Calculated properties

bare α-Al₂O₃ (0001) substrate, C atom (bonded to 3 H and C; C-C 1.47 Å) of intact adsorbed acetylacetone (enol), adsorbate coverage of 0.73 per nm² / HSE06 ΔSCF on r2SCAN+rVV10 geometries (remark: not checked against measurements; at best metastable, as a reacted form is lower) / C 1s binding energy shift relative to C bonded to 3 H and C in gas-phase Hacac (1.49 Å from its heavy neighbor) -0.09 eV
bare Si(100), with buckled dimers (p(2×2)), C atom (bonded to 3 H and C; C-C 1.51 Å) of intact adsorbed AlEt3, coverage 0.85 per nm² / HSE06 ΔSCF on r2SCAN+rVV10 geometries (remark: not checked against measurements; at best metastable, as a reacted form is lower) / C 1s XPS chemical shift vs. C bonded to 3 H and one C in gaseous triethylaluminium -1.03 eV
CH₃-functionalized a-SiO₂ with 4.1 Si-CH₃ sites per nm², C atom (in a molecule with no bond to the surface; bonded to 3 H and C; one of 4 alike) of intact adsorbed SiH2(NEt2)2, adsorbate coverage of 0.69 per nm² / PBEsol ΔSCF on r2SCAN+rVV10 geometries (remark: not checked against measurements; one small patch, and a learned potential made the glass) / core-level C 1s binding-energy shift (relative to C bonded to 3 H and C in gaseous SiH2(NEt2)2) -1.14 eV
hydroxylated monoclinic HfO2(-111), with 2.3 terminal OH and 2.3 bridging OH per nm², C atom (in C7H9Ru; bonded to H, 2 C and Ru; one of 4 alike) of the adsorbed product of the step O-H* + Ru(EtCp)2 → O-Ru(EtCp)* + EtCpH, coverage 0.76 per nm² / PBEsol ΔSCF on r2SCAN+rVV10 geometries (remark: not checked against measurements; the product may have lower forms) / core-level C 1s binding-energy shift (relative to C bonded to H, 2 C and Ru in gaseous Ru(EtCp)2, 1.43, 1.43 and 2.18 Å from its heavy neighbours) -0.07 eV
adsorbate-free Ru(0001), C atom (in C13H17HfO; bonded to H, 2 C and Hf, and to Ru of the surface; one of 2 alike) of reacted Hf(MeCp)2Me(OMe) (split into C13H17HfO (on Ru) and CH3 (on Ru)), adsorbate coverage of 0.63 per nm² / PBEsol ΔSCF on r2SCAN+rVV10 geometries (remark: not checked against measurements; other products may be lower) / core-level C 1s binding-energy shift (relative to C bonded to H, 2 C and Hf in gaseous Hf(MeCp)2Me(OMe), 1.41, 1.42 and 2.54 Å from its heavy neighbours, after adding the adsorbate-free surface's work function) 0.02 eV
p(2×1)-O/Mo(110) (0.5 ML, threefold hollow), C atom (in C3H9Si; bonded to 3 H and Si; one of 3 alike) of reacted SiHMe3 (split into C3H9Si (on O) and H (on Mo)), adsorbate coverage of 0.89 per nm² / r2SCAN ΔSCF on r2SCAN+rVV10 geometries (remark: not checked against measurements; other products may be lower) / core-level C 1s binding-energy shift (relative to C bonded to 3 H and Si in gaseous SiHMe3, after adding the adsorbate-free surface's work function) -0.73 eV / initial-state part of the C 1s shift (relative to C bonded to 3 H and Si in gaseous SiHMe3, after adding the adsorbate-free surface's work function) 0.98 eV / final-state (screening) part of the C 1s shift (relative to C bonded to 3 H and Si in gaseous SiHMe3, after adding the adsorbate-free surface's work function) -1.71 eV